{"formula": "clean Si(100)-p(2×2) asymmetric-dimer surface after addition of 10.2 Cl/nm²", "case": "one impact of a neutral 15 eV Ar atom, normal incidence at 0 K, aimed 0.1 Å off the highest Si, the path missing an Cl 1.0 Å above the top by 1.85 Å and a top-level Si by 0.10 Å, z measured downward from the host's highest atom, negative above it", "xc": "r2SCAN molecular dynamics", "remark": "one trajectory, not a mean", "potential energy change at 70.7 fs [eV]": 8.23, "potential energy change at 94.7 fs [eV]": 8.44, "potential energy change at 118.7 fs [eV]": 7.52, "potential energy change at 160.7 fs [eV]": 8.55, "potential energy change at 496.7 fs [eV]": 6.59}
{"formula": "hydroxylated monoclinic HfO2(-111) (2.3 terminal and 2.3 bridging OH per nm²) with OH replaced by Cl at 3.1 per nm²", "case": "recoil ejection of Hf from the surface, outward kick perpendicular to the surface on the Hf atom (5 Hf-O plus 2 Hf-Cl surface bonds, 1.83 Å below the top atom), 1.31 nm² supercell at 0 K, one trajectory after 20.13 eV recoil", "xc": "r2SCAN molecular dynamics", "potential energy change at 11.8 fs [eV]": 1.92, "potential energy change at 23.8 fs [eV]": 4.74, "potential energy change at 37.3 fs [eV]": 6.84, "potential energy change at 53.8 fs [eV]": 9.70, "potential energy change at 74.8 fs [eV]": 11.89, "potential energy change at 104.8 fs [eV]": 12.06}
{"formula": "(110) surface of copper, initially bare, with 8.4 chlorine atoms added per square nanometer", "case": "recoil ejection of CuCl from the surface, CuCl incl. shared ligands, outward surface-normal recoil of 5.587 eV (one trajectory), 7 Cu-Cu, 1 Cu-Cl, 2 Cl-Cu surface bonds, Cu 1.82 Å below the top atom, 0.72 nm² cell, 0 K", "xc": "r2SCAN molecular dynamics", "potential energy change at 16.34 fs [eV]": 0.66, "potential energy change at 33.98 fs [eV]": 1.21, "potential energy change at 51.83 fs [eV]": 1.61, "potential energy change at 71.16 fs [eV]": 2.23, "potential energy change at 91.88 fs [eV]": 2.53, "potential energy change at 114.77 fs [eV]": 2.91}